Q: What does HSE06 ΔSCF on r2SCAN geometries give for an In atom (with a share of the trapped electrons; neighbours O at 2.15, 2.18, 2.25 and 2.29 Å; nearest metal In at 2.82 Å; 4.57 Å from the defect) at interstitial H (charge -1; as a hydroxyl; nearest metals In at 2.5 Å, In at 2.5 Å, In at 2.6 Å, Zn at 2.9 Å and Ga at 3.1 Å) in a-InGaZnO4 (remark: not checked against measurements; a learned potential made the glass; metals trap two of the electrons, and in HSE06 such forms are almost never as stable as charge +1; includes a lasting rearrangement of the glass; without the cell's charged background, about 0.2 eV higher per unit of positive charge)?
A: The In 3d binding energy relative to the average for indium in the defect-free film is -0.29 eV.